{"formula": "CsAgPuCl6", "sg": "P-31c", "xc": "r2SCAN+rVV10", "effective density of states at the valence band edge at 300 K [cm^-3]": 7.1e+20, "splitting between the top valence band and the next same-spin band [eV]": 0.00, "energy spacing ΔE between the α- and β-spin valence-band tops [eV]": 0.10}
{"formula": "C24H38N4NiO4P2S4", "sg": "P-1", "xc": "r2SCAN+rVV10", "effective density of states at the valence band edge at 300 K [cm^-3]": 3.6e+20, "splitting between the top valence band and the next same-spin band [eV]": 0.38, "energy spacing ΔE between the α- and β-spin valence-band tops [eV]": 0.60}
{"formula": "Li3Co3(PO4)4", "sg": "P1", "xc": "r2SCAN+U", "effective density of states at the valence band edge at 300 K [cm^-3]": 4.7e+20, "splitting between the top valence band and the next same-spin band [eV]": 0.09, "energy spacing ΔE between the α- and β-spin valence-band tops [eV]": 0.03}
{"formula": "Ca2AlMoO6", "sg": "P2_1/c", "xc": "r2SCAN+U", "effective density of states at the valence band edge at 300 K [cm^-3]": 4.1e+20, "splitting between the top valence band and the next same-spin band [eV]": 0.00, "energy spacing ΔE between the α- and β-spin valence-band tops [eV]": 1.71}
{"formula": "KCrSe2", "sg": "R3m", "xc": "r²SCAN", "effective density of states at the valence band edge at 300 K [cm^-3]": 1.9e+20, "splitting between the top valence band and the next same-spin band [eV]": 0.00, "energy spacing ΔE between the α- and β-spin valence-band tops [eV]": 0.12}
{"formula": "NaGdHgF6", "sg": "P3", "xc": "r²SCAN", "effective density of states at the valence band edge at 300 K [cm^-3]": 6.6e+20, "splitting between the top valence band and the next same-spin band [eV]": 0.00, "energy spacing ΔE between the α- and β-spin valence-band tops [eV]": 0.03}
{"formula": "BaYOsO6", "sg": "P312", "xc": "r²SCAN", "effective density of states at the valence band edge at 300 K [cm^-3]": 6.4e+20, "splitting between the top valence band and the next same-spin band [eV]": 1.68, "energy spacing ΔE between the α- and β-spin valence-band tops [eV]": 1.42}
{"formula": "CrSbS3 (chromium antimony trisulfide)", "sg": "Pnma", "xc": "r2SCAN+rVV10", "effective density of states at the valence band edge at 300 K [cm^-3]": 1.1e+19, "splitting between the top valence band and the next same-spin band [eV]": 0.10, "energy spacing ΔE between the α- and β-spin valence-band tops [eV]": 0.42}